First-principles data

compound & symmetry & method & result & experiment \\
\hline
beta-KBiP2Se6 & - & r2SCAN and r2SCAN+rVV10 & largest linear electro-optic coefficient 27.4 pm/V; maximum n³r 635 pm/V; highest n³r normalized by the relative permittivity in the field direction 22.2 pm/V & - \\
CuAlGeSe4 & I-4 & r2SCAN meta-GGA & largest linear electro-optic coefficient 3.92 pm/V; maximum n³r 93.6 pm/V; highest n³r normalized by the relative permittivity in the field direction 8.91 pm/V & - \\
MgHgSe2 & Cm & r2SCAN and r2SCAN+rVV10 & largest linear electro-optic coefficient 10.4 pm/V; maximum n³r 183 pm/V; highest n³r normalized by the relative permittivity in the field direction 13.7 pm/V & - \\
orthorhombic Sr$_{2}$ZnSnO$_{5}$ & Cmc2$_{1}$ & r2SCAN meta-GGA & largest linear electro-optic coefficient 3.40 pm/V; maximum n³r 26.8 pm/V; highest n³r normalized by the relative permittivity in the field direction 1.94 pm/V & - \\
chalcopyrite GaAs$_{0.5}$P$_{0.5}$ & - & r2SCAN meta-GGA & largest linear electro-optic coefficient 1.96 pm/V; maximum n³r 65.1 pm/V; highest n³r normalized by the relative permittivity in the field direction 5.28 pm/V & - \\
brownmillerite Ba$_{2}$In$_{2}$O$_{5}$ & - & r2SCAN meta-GGA & largest linear electro-optic coefficient 2.57 pm/V; maximum n³r 21.5 pm/V; highest n³r normalized by the relative permittivity in the field direction 1.28 pm/V & - \\
zinc-blende BeO & - & r2SCAN meta-GGA & largest linear electro-optic coefficient 0.72 pm/V; maximum n³r 3.68 pm/V; highest n³r normalized by the relative permittivity in the field direction 0.54 pm/V; refraction index 1.719 & BeO (bromellite (wurtzite type), P63mc): refractive index = 1.719 (at 589 nm) \\
AlO(OH) & Cmc21 & r2SCAN and r2SCAN+rVV10 & largest linear electro-optic coefficient 2.50 pm/V; maximum n³r 11.5 pm/V; highest n³r normalized by the relative permittivity in the field direction 1.64 pm/V & - \\
tetragonal ordered Mg$_{0.5}$Hg$_{0.5}$S & P-4m2 & r2SCAN meta-GGA & largest linear electro-optic coefficient 8.76 pm/V; maximum n³r 116 pm/V; highest n³r normalized by the relative permittivity in the field direction 9.00 pm/V & - \\
cubic TiRuTe & F-43m & r2SCAN meta-GGA & largest linear electro-optic coefficient 1.15 pm/V; maximum n³r 81.8 pm/V; highest n³r normalized by the relative permittivity in the field direction 2.79 pm/V; refraction index 4.147 & - \\
orthorhombic InAsS$_{3}$ & Cmc2$_{1}$ & r2SCAN and r2SCAN+rVV10 & largest linear electro-optic coefficient 27.4 pm/V; maximum n³r 917 pm/V; highest n³r normalized by the relative permittivity in the field direction 18.0 pm/V & - \\
orthorhombic Sr$_{2}$ZnSnS$_{5}$ & Cmc2$_{1}$ & r2SCAN meta-GGA & largest linear electro-optic coefficient 1.52 pm/V; maximum n³r 23.3 pm/V; highest n³r normalized by the relative permittivity in the field direction 1.17 pm/V & - \\
tetragonal CuMg$_{2}$GaS$_{4}$ & I-42m & r2SCAN meta-GGA & largest linear electro-optic coefficient 0.60 pm/V; maximum n³r 7.48 pm/V; highest n³r normalized by the relative permittivity in the field direction 1.00 pm/V & - \\
orthorhombic SrCa(CO$_{3}$)$_{2}$ & Pmc2$_{1}$ & r2SCAN meta-GGA & largest linear electro-optic coefficient 1.47 pm/V; maximum n³r 6.78 pm/V; highest n³r normalized by the relative permittivity in the field direction 1.07 pm/V & - \\
monoclinic Zn$_{4}$V$_{2}$O$_{9}$ & P2$_{1}$ & r2SCAN meta-GGA & largest linear electro-optic coefficient 2.06 pm/V; maximum n³r 17.8 pm/V; highest n³r normalized by the relative permittivity in the field direction 1.30 pm/V & - \\
trigonal RbLiCrO$_{4}$ & P31c & r2SCAN meta-GGA & largest linear electro-optic coefficient 2.63 pm/V; maximum n³r 11.7 pm/V; highest n³r normalized by the relative permittivity in the field direction 2.05 pm/V & - \\
hexagonal TbInO$_{3}$ & P6$_{3}$cm & r2SCAN meta-GGA & largest linear electro-optic coefficient 1.20 pm/V; maximum n³r 10.2 pm/V; highest n³r normalized by the relative permittivity in the field direction 0.84 pm/V & - \\
Cu3NbTe3S & R3m & r2SCAN and r2SCAN+rVV10 & largest linear electro-optic coefficient 1.80 pm/V; maximum n³r 48.5 pm/V; highest n³r normalized by the relative permittivity in the field direction 5.21 pm/V & - \\
orthorhombic Ca$_{3}$Si$_{2}$O$_{7}$ & Ima2 & r2SCAN meta-GGA & largest linear electro-optic coefficient 0.70 pm/V; maximum n³r 3.29 pm/V; highest n³r normalized by the relative permittivity in the field direction 0.41 pm/V & - \\
triclinic Ba$_{6}$Nb$_{2}$O$_{11}$ & P1 & r2SCAN meta-GGA & largest linear electro-optic coefficient 1.49 pm/V; maximum n³r 12.2 pm/V; highest n³r normalized by the relative permittivity in the field direction 0.49 pm/V & - \\